compound & experiment & method & energy of formation [eV/atom] \\
\hline
CsCl-type thallous bromide & formation enthalpy -173.2 kJ/mol (298.15 K) & BLYP & -0.91 \\